Simulation summary

| Compound | Space group | Method | Net magnetic moment [μB/atom] |
|---|---|---|---|
| RbMnTe2 | I-4m2 | r²SCAN | 1.00 |
| Li2CuAs | F-43m | r²SCAN | 0.00 |
| BiTi2NCl2 | P-3m1 | optB86b-vdW | 0.00 |
| YZrN2 | P4/mmm | r²SCAN | 0.00 |
| NaRu2As2 | I4/mmm | r2SCAN+rVV10 | 0.00 |
| LaRh4Be6 | P-6m2 | r²SCAN | 0.00 |
| NaBePO4 | P21/c | r2SCAN+rVV10 | 0.00 |
| LiCoSi2 | Cmcm | GGA-PBE | 0.00 |